DFT results

* Ag6O(SeO4)2 in Fm-3m: HSE06 theoretical band gap E_g 1.29 eV
* HfTa2O7 in P63/m: r²SCAN+rVV10 ΔH_f -3.20 eV atom⁻¹
* Zn3InBi3 in P3m1: r²SCAN+rVV10 D_calc 7.45 g/cm³, signed distance to the hull of all other phases (positive above) 165 meV atom⁻¹, cohesive energy per atom 2.04 eV atom⁻¹, DOS at E_F 0.22 per eV per atom
* monoclinic Nb10C7 in No. 12: r2SCAN volume per atom 13.0 Å3/atom